Calculated properties

We ran DFT-r2SCAN on a native O interstitial (O_i) in rutile tin dioxide (charge 0, atom: Sn with 7 O at 2.01 to 2.20 Å, 2.2 Å from the defect) and found that its Bader charge of Sn (ground state) is 2.61 e and its change in the Bader charge of Sn (from the perfect crystal) is 0.03 e.
When perovskite-type BaZrO3 ((001) film at +3% biaxial strain, space group Ima2, pseudocubic axes a ≤ b) is calculated with r2SCAN+rVV10 (remark: not checked against measurements; functionals disagree on how polar it is; the cell is polar, so this may be a frozen ferroelectric's response; its symmetry isn't settled), the ionic polarization from formal charges is 1.9 μC/cm².